First-principles data

| Formula | Symmetry | Case | Theory | Remark | Segregation energy at the site closest to the fault plane (negative = bound) [eV] |
|---|---|---|---|---|---|
| Au | #225 | substitutional Sb solute on the Au site at a coherent (111) twin boundary | RPBE on rescaled r2SCAN geometries (VASP) | not checked against measurements | -0.043 |